Calculated properties

crystal & symmetry & case & functional & remark & result \\
\hline
Ca$_{3}$CoO & Pm$\bar{3}$m, No. 221 & 120° spiral magnetic order & HSE06 & - & magnetic moment 0.0 Bohr magnetons per atom \\
Pb3SnTe4 & C2/m & -1% biaxial strain in the (001) plane & CHGNet 0.3.0 (machine-learned potential) & - & E$_{strain}$ 0.400 meV atom⁻¹; average in-plane stress (σ$_{xx}$ + σ$_{yy}$)/2 (tensile > 0) -0.204 GPa \\
W$_{2}$Co$_{3}$Ni$_{3}$ & R32, No. 155 & biaxial ε$_{∥}$ = +0.75%, (0001) plane & MACE-MPA-0 (machine-learned potential) & - & E$_{strain}$ 1.566 meV atom⁻¹; average in-plane stress (σ$_{xx}$ + σ$_{yy}$)/2 (tensile > 0) 2.778 GPa \\
Y$_{3}$C$_{2}$ & R$\bar{3}$m, No. 166 & biaxial ε$_{∥}$ = +0.8%, (11$\bar{2}$0) plane & r2SCAN & - & calculated bandgap 0.0 eV \\
YGaSnSi & P4/mmm & - & WC & - & N(E) within ~0.2 eV of E$_{F}$ 0.418 states/eV per atom \\
ZnNi$_{3}$S$_{4}$ & P$\bar{4}$3m, No. 215 & - & PBEsol & - & E$_{form}$ -0.3 eV/atom \\
Sc$_{4}$As$_{2}$Se$_{3}$ & C2/m, No. 12 & - & SevenNet-0 (machine-learned potential) & - & E$_{form}$ -1.5 eV/atom \\
Si$_{2}$H$_{4}$O$_{2}$SSe & Pc, No. 7 & at p = 3 GPa & rVV10 & - & orientationally averaged effective hole mass (harmonic average) 3.175 m₀ \\
Mn2Rh3Sb & P-3m1 & - & r2SCAN & - & E$_{form}$ -0.5 eV/atom \\
Co5Al & P4/mmm & - & EAM (force field) & doubtful: it relaxed to a cell whose proportions differ from the given one's by over 8% & elastic constant C$_{44}$ 74.50 GPa; isotropic Poisson ratio (VRH) 0.334; longitudinal sound velocity v$_{l}$ (polycrystalline) 5.032 km s⁻¹; polycrystalline transverse sound velocity 2.515 km s⁻¹; Debye temperature from elastic constants 367.2 K \\
Cd3HgZn4Se8 & R3m & at 3 GPa & r2SCAN & - & length of lattice vector a 4.092 Å; cell parameter along the c axis 81.46 Å; mass density 6.035 g/cm^3; mean nearest-neighbor separation 2.477 Å; shortest Cd–neighbor distance in the first coordination shell 2.582 Å; maximum first-shell Cd–neighbour separation r$_{max}$ 2.605 Å \\
C$_{18}$H$_{14}$O$_{2}$Se$_{2}$ & P$\bar{1}$, No. 2 & - & mBEEF & doubtful: it includes the strain energy of another functional's geometry & E$_{form}$ -0.1 eV/atom \\
Cd$_{7}$STe$_{6}$ & R3m, No. 160 & - & r2SCAN & - & electron effective mass m* 0.11 m₀ \\
Pb$_{4}$N$_{2}$Se & Cmcm, No. 63 & - & PBEsol & - & E$_{form}$ 0.3 eV/atom \\
VPd5As & P4/mmm & - & PET-OMat-S (machine-learned potential) & - & E$_{form}$ -0.3 eV/atom \\
C$_{24}$H$_{20}$ClNO$_{2}$Se$_{2}$ & P$\bar{1}$, No. 2 & - & r2SCAN+D3(BJ) & without LO-TO splitting & top zone-centre optical mode 3200 cm⁻¹ \\
rhombohedral perovskite LaNiO$_{3}$ & - & biaxial ε$_{∥}$ = -1.5%, (0001) plane & HSE06 & - & N(E) within ~0.2 eV of E$_{F}$ 0.216 states/eV per atom; E$_{strain}$ 5.320 meV atom⁻¹; average in-plane stress (σ$_{xx}$ + σ$_{yy}$)/2 (tensile > 0) -5.284 GPa \\
Ga$_{4}$Al$_{2}$As$_{3}$Sb$_{3}$ & P3m1, No. 156 & biaxial ε$_{∥}$ = -1.5%, (0001) plane & r2SCAN & - & volume per atom 25 A^3/atom \\
Sc5PtAg4 & P4/mmm & - & optB86b-vdW & doubtful & N(E) within ~0.2 eV of E$_{F}$ 0.867 states/eV per atom \\
La8P4Se2S & C2/m & -2.4% uniaxial strain along [010] & r2SCAN & - & maximum first-shell La–neighbour separation r$_{max}$ 3.055 Å; avg. transverse strain ε$_{T}$ 0.362 % \\
HfSiO$_{4}$ & P$\bar{4}$m2, No. 115 & - & PBE0 & - & calculated lowest direct bandgap 4.949 eV \\
Hf$_{3}$Pt & Cmcm, No. 63 & - & PBEsol & - & volume per atom 20 A^3/atom \\
C$_{8}$H$_{5}$ClAs$_{4}$ & P$\bar{1}$, No. 2 & - & LDA & doubtful & electron effective mass m* 1.85 m₀ \\
UCu$_{2}$P$_{2}$O$_{10}$ & C2/m, No. 12 & biaxial ε$_{∥}$ = +3%, (010) plane & HSE03 & - & magnetic moment 0.0 Bohr magnetons per atom \\